DFT results

optB88-vdW//rev-vdW-DF2 run on CHNC(CH3)NC adsorbed on the Co/Si-terminated CoSi(100) surface (remark: the same calculation in rev-vdW-DF2 missed its lab check) finished: formation energy E_f with respect to gaseous CH4, NH3 and H2 = 5.52 eV
r²SCAN+rVV10 run on adsorbate-free Rh(111), Cl atom (bonded to 3 Rh of the surface; one of 2 alike) of reacted Cl2 (split into 2 × Cl (on Rh)), coverage 1.01 per nm² (remark: other products may be lower) finished: d_min(Cl_ads–Rh_surf) = 2.42 Å, maximum Cl–Rh bond distance to the substrate = 2.44 Å, height above the topmost non-hydrogen atom of the adsorbate-free surface = 1.9 Å
PBEsol + a Boltzmann size-effect model run on Heusler LuCu2In (space group Fm-3m), averaged over orientations, single crystal with fully diffuse surfaces (remark: not checked against measurements; its bulk resistivity comes from a calculation that missed its lab check) finished: 295 K resistivity of a 5 nm-thick film = 27.1 μΩ-cm, 295 K resistivity of a 10 nm-thick film = 20.5 μΩ-cm, 295 K resistivity of a 20 nm-thick film = 17.1 μΩ-cm, 295 K resistivity of a 50 nm-thick film = 15.0 μΩ-cm
HSE06 (partly with r²SCAN force constants) + T-matrix and Boltzmann transport run on zinc-blende GaSb (space group F-43m), Ge on Sb's site, charge -1, no free-carrier scattering, 1e20 defects/cm³ (remark: the same calculation in r2SCAN missed its lab check on dopants that give free carriers) finished: lattice thermal conductivity at room temperature with defect scattering from the mass difference only = 36.6 W/(m K)
PBEsol ΔSCF on r²SCAN+rVV10 geometries run on clean (-111)-oriented monoclinic ZrO2 surface, C atom (in C2H6N; bonded to 3 H and N; 1.3 Å above the adsorbate-free surface's top heavy atom) of the adsorbed product of the step SiMe3(NMe2) → SiMe3* + NMe2*, coverage 0.75 per nm² (remark: not checked against measurements; the product may have lower forms) finished: ΔBE(C 1s) vs. C bonded to 3 H and 1 N in Me3SiNMe2(g) = -0.49 eV
scalar-relativistic PBE0 run on isolated system of one neutral bromine atom and one neutral cesium atom, lowest electronic state found, head-on collision, by centre-of-mass energy (remark: not checked against measurements) finished: distance of closest approach at 1000 eV = 0.690 Å, distance of closest approach at 3000 eV = 0.4839 Å
HSE06-D3(BJ)//r²SCAN+rVV10 run on amorphous MoO3 with 4.1 OH per nm² (a model of molybdenum's native oxide), reaction O-H* + Hf(NMe2)4 → O-Hf(NMe2)3* + HNMe2 (Hf(NMe2)4 = tetrakis(dimethylamido)hafnium), 1.46 nm² cell (remark: not checked against measurements; its electronic state is in doubt; one patch of a glass that a learned potential made) finished: ΔEr for non-interacting reactants going to non-interacting products = -1.86 eV, net reaction energy with reactants and products at infinite separation and the surface annealed = -2.10 eV
r²SCAN+SOC + Boltzmann transport with a constant mean free path run on rutile PtO2, r2SCAN structure (remark: the same calculation in r2SCAN missed its lab check; it has a gap, or nearly one, in some functional, so may be no metal; the lattice has imaginary phonons at 295 K in one or more functionals) finished: apparent charge-carrier density from the modulus of the mean Hall constant at 295 K = 0.350 ×10²² cm⁻³, Hall mobility per nm of mean free path at 295 K = 3.42 cm²/(V s)
PBEsol (partly with r²SCAN force constants) + T-matrix and Boltzmann transport run on rutile SnO2, Sn-site In (In_Sn), charge -1, no free-carrier scattering, 1e20 defects/cm³, averaged over directions (remark: the same calculation in r2SCAN missed its lab check on dopants that give free carriers; the defect's scattering is probably a little low) finished: lattice thermal conductivity κL at room temperature for a boundary mean free path of 20 nm = 10.4 W/(m K), lattice thermal conductivity κL at room temperature for a boundary mean free path of 100 nm = 19.3 W/(m K), lattice thermal conductivity κL at room temperature for a boundary mean free path of 1000 nm = 29.6 W/(m K)
transition-state theory on optB88-vdW//r²SCAN+rVV10 run on amorphous Al2O3 with 7.2×10¹⁴ OH/cm², reaction O-H* + GaCl3 → O-GaCl2* + HCl at a full inhibitor layer of (dimethylamino)trimethylsilane (bound by SiMe3(NMe2) + H* → SiC3H9* + C2H7N; 2.7 per nm²), 1.11 nm² cell, gas at 10 Pa (remark: not checked against measurements; one patch of a glass that a learned potential made; the slab has a lower form; with estimated vibrations) finished: lg(r_net / s⁻¹) per site, competing pathways excluded, T = 150 °C = -1.1, lg(r_net / s⁻¹) per site, competing pathways excluded, T = 250 °C = 0.3, lg(r_net / s⁻¹) per site, competing pathways excluded, T = 350 °C = 0.1
r²SCAN+rVV10 run on H/Si(110) (H-capped everywhere but the reacting site), band of the bend of SiH bonded to Ge and two Si (2 modes per cell) at the reacting site after the step SiH2Cl* → SiH* + HCl(g) (at two bonded surface atoms (Ge-SiH2Cl and Ge-H)), 1.3 nm² cell (remark: the product may have lower forms) finished: intensity-weighted mean harmonic frequency = 635 1/cm, vibrational wavenumber in the harmonic approximation with hydrogen exchanged for deuterium = 471 1/cm
LAK on r²SCAN geometries run on amorphous oxide with a metal composition of In:Ga:Zn = 4:2:3, O atom (bonded to 3 In and 1 Ga; 3.00 Å from the defect) at an O vacancy (charge +2; the missing O was bonded to 2 In and 1 Ga; nearest metals In at 2.3 Å, In at 2.3 Å, Ga at 2.4 Å, Zn at 2.6 Å and Zn at 3.4 Å) (remark: such values missed their lab check; a learned potential made the glass) finished: ¹⁷O NMR quadrupolar coupling parameter C_Q = 2.28 MHz